Computed values

monoclinic HfO₂ [#14], Ba-Ti pair (Ba_{Hf}–Ti_{Hf}), charge -3, spin 1/2, about C1 symmetry, nucleus: Ba with 8 O at 2.39 to 3.37 Å, part of the defect, 3.64 Å from the atom with the most spin
functional: PBEsol on HSE06 geometries
quadrupole coupling constant eQV_zz/h of ¹³⁷Ba: 96.8 MHz
spin density integrated over the atom's Voronoi cell: 0.000 electrons